Simulation summary

Task: estimate the r²SCAN+rVV10 result for a sheet of RhPCl2 (space group P3m1) (3 layers) (remark: doubtful).
Answer: EA 6.9 eV

Task: estimate the r²SCAN result for tetragonal ordered Ge0.2Si0.8(001) (space group #141) (H-terminated 13.7 Å slab).
Answer: EA 3.9 eV

Task: estimate the r²SCAN+D3(BJ)-ATM result for the (010) surface of In5AsSb4 (space group Cm) (4.6 Å film).
Answer: EA 3.7 eV

Task: estimate the HSE06 result for the (11-20) surface of Mg2CdHgTe4 (space group P3m1) (11.4 Å film).
Answer: EA 3.7 eV

Q: What does HISS give for a sheet of In3Ga3SeTe5 (space group Cm) (1 layer) (remark: doubtful)?
A: The EA is 3.4 eV.

Task: estimate the TM result for an isolated sheet of orthorhombic Bi2 Te3 (space group #62) (1-layer-thick film).
Answer: EA 4.1 eV
As measured, Bi2 Te3 (R-3m) has an electron affinity of 5.2 eV.

Task: estimate the HSE06 result for orthorhombic ordered In0.8Ga0.2N(100) (space group #44) (3.4 Å thin film).
Answer: EA 3.7 eV

Q: What does optPBE-vdW give for monoclinic Sn1 Te5(100) (space group #10) (5.5 Å thin film)?
A: The EA is 5.6 eV.

Task: estimate the r²SCAN result for tetragonal Ag1 Dy1 Te2(100) (space group #113) (3.5 Å thin film).
Answer: EA 5.2 eV

Task: estimate the PBEsol result for tetragonal Al1 Sb1(100) (space group #136) (11.2 Å thin film).
Answer: EA 4.7 eV
In experiments on Al1 Sb1 (zincblende, F-43m), the electron affinity is 3.65 eV.

Q: What does PBEsol give for the (100) surface of InAlSb2 (space group P-4m2) (15.7 Å film)?
A: The EA is 4.2 eV.

Task: estimate the PBEsol result for monoclinic Cl2 Cs2 F4 Ti1(010) (space group #12) (6.9 Å thin film).
Answer: EA 3.5 eV

Q: What does PBEsol+SOC give for an isolated sheet of monoclinic I4 Mo1 O1 Tl1 (space group #5) (1-layer-thick film) (remark: not the ground state)?
A: The EA is 5.4 eV.

Task: estimate the HLE16 result for triclinic Cl2 I1 Rb1 Sn1(110) (space group #2) (18.4 Å thin film).
Answer: EA 4.3 eV

Task: estimate the HSE06+D3 result for a sheet of Sb6S4Te5 (space group C2/m) (2 layers).
Answer: EA 4.6 eV

Q: What does AM05 give for the (100) surface of Ba2PdPH (space group P21/m) (13.0 Å film)?
A: The EA is 0.3 eV.

Task: estimate the r²SCAN+rVV10 result for orthorhombic Na1 Ni1 O2(100) (space group #59) (5.6 Å thin film).
Answer: EA 4.2 eV

Q: What does PBEsol give for orthorhombic Ag2 Se1(010) (space group #62) (4.8 Å thin film)?
A: The EA is 3.7 eV.

Task: estimate the r²SCAN+D3(BJ) result for a sheet of MoReS4 (space group Pm) (2 layers).
Answer: EA 4.5 eV

Q: What does TM give for tetragonal Cd1 Mg2 Te5 Zn2(100) (space group #119) (4.4 Å thin film)?
A: The EA is 3.2 eV.

Q: What does HSE03 give for monoclinic Ge3 Ni2 O8(110) (space group #12) (4.9 Å thin film)?
A: The EA is 4.2 eV.

Task: estimate the LDA result for the (11-20) surface of MgYAlGe2 (space group P3m1) (4.2 Å film).
Answer: EA 3.8 eV

Task: estimate the HSE06 result for orthorhombic Ga2 In1 P2 Sb1(010) (space group #44) (10.3 Å thin film).
Answer: EA 4.0 eV

Q: What does MS-B86bl give for trigonal ordered In0.75Al0.25Sb(11-20) (space group #156) (11.3 Å thin film)?
A: The EA is 3.7 eV.

Task: estimate the PBEsol+D3 result for tetragonal Br5 In1 K4(001) (space group #87) (13.1 Å thin film).
Answer: EA 1.6 eV

Task: estimate the r²SCAN+D3(BJ) result for an isolated sheet of rhombohedral H1 Se2 V1 (space group #160) (2 layers thick).
Answer: EA 4.4 eV

Task: estimate the HISS result for rhombohedral Mg1 Se2 Sr1(11-20) (space group #166) (10.3 Å thin film).
Answer: EA 2.3 eV

Q: What does PBEsol give for rhombohedral Li1 Se2 V1(11-20) (space group #160) (13.4 Å thin film)?
A: The EA is 4.3 eV.

Task: estimate the OFR2 result for monoclinic Cr1 La1 N4 Y1(100) (space group #11) (10.5 Å thin film).
Answer: EA 3.8 eV

Task: estimate the PBEsol result for hexagonal Fr1 Lu1 S2(11-20) (space group #194) (7.9 Å thin film).
Answer: EA 1.8 eV

Task: estimate the rVV10 result for an isolated sheet of rhombohedral Pb1 Se2 Sn1 (space group #160) (1-layer-thick film) (remark: doubtful).
Answer: EA 5.4 eV

Task: estimate the HISS result for monoclinic As1 Ga1 Na1(001) (space group #12) (7.1 Å thin film).
Answer: EA 2.1 eV